PBE0-D3(BJ)/SMD//B3LYP-D4 gives the aqueous oxidation of the Si-Si bond of SiF-Si across the dimer of a nine-atom cage cut from Si(100) and capped with H (a cluster model of silicon) by HO2⁻ (3 further explicit waters, etchant at 1 mol/L, multistep oxidation) (remark: this method missed its lab check) a Gibbs energy of the intermediate relative to the separated reactants (adduct, 25 °C) of -13.5 kJ/mol and a Gibbs energy of the second transition state relative to the separated reactants (Si-O forms, Si-Si breaks, O-O breaks and H transfer, 25 °C) of -1.5 kJ/mol.
ωB97M-V/SMD//B3LYP-D4 predicts that aqueous Mo-O scission with F⁻ as the etching species (MoO<sub>2</sub>(OH)-OMoO<sub>2</sub>OH cluster for MoO<sub>3</sub>) (3 further explicit waters, etchant at 1 mol/L, a path on which the metal first binds the new group) (remark: this method missed its lab check; includes the metal's uptake of water; the metal may hold too few waters; forms with a further bridge, which can be much lower, were left out) has a Gibbs energy of the intermediate relative to the separated reactants (with the bond whole and a new group other than water on the metal, 25 °C) of -47.9 kJ/mol, a Gibbs energy of the second transition state relative to the separated reactants (Mo-O breaks and H transfer, 25 °C) of -12.3 kJ/mol and a Gibbs energy of the product complex relative to the separated reactants (25 °C) of -29.1 kJ/mol.